| Formula | Space group | System | Functional | Remark | Result |
|---|---|---|---|---|---|
| barium magnesium tin antimonide BaMgSnSb₂ | No. 36 | holes | r2SCAN with spin–orbit coupling | The undoped crystal's own electrons and holes change the coefficient by 10 μV/K or more up to 10²¹ per cm³ at 300 K, up to 10²¹ at 600 K and up to 10²¹ at 900 K, and the second set's often at heavier doping and lower temperature too. Those values, of which some even have their sign reversed, hang on the overlap, and on giving electrons and holes the same relaxation time. r2SCAN can close a real gap. HSE06 gives these bands no gap | thermoelectric power at 300 K and a carrier density of 1e+18 cm⁻³ -4 μV K⁻¹; thermoelectric power at 300 K and a carrier density of 1e+19 cm⁻³ -4 μV K⁻¹; thermoelectric power at 300 K and a carrier density of 1e+20 cm⁻³ -3 μV K⁻¹; thermoelectric power at 300 K and a carrier density of 1e+21 cm⁻³ 8 μV K⁻¹ |
| bismuth cobalt fluoride BiCo₂F₉ | No. 5 | - | r2SCAN+U and HSE06 | - | static εr 10.2 |
| Ba6Sc2W3O18 | R-3m | - | r²SCAN | - | ν of the strongest IR band 229 1/cm; IIR of the strongest band 13212 km/mol; total integrated IR intensity 34612 km/mol; highest longitudinal-optic (LO) polar mode frequency 864 1/cm |
| rubidium technetium fluoride Rb₂TcF₆ | No. 164 | 300 K | r²SCAN | - | median mean free path of heat-carrying phonons 6.0 nm; median vg (heat carriers) 1.7 km s⁻¹; median phonon lifetime (heat-carrying modes) 3.3 ps |